First-principles data

Task: estimate the r²SCAN result for Ca4HfAs4 [P-1].
Answer: volumetric mass density 4.54 g/cc, energy above the lowest-energy combination of other phases 44 meV per atom, atomization energy per atom 4.23 eV per atom and electronic density of states at the Fermi level N(E_F) 0.02 per eV per atom

Q: What does r2SCAN+rVV10 give for monoclinic Ga₂In₃Cu₃P₂S₆(110) surface [Cm, monoclinic]?
A: The surface energy is 0.7 J/m2.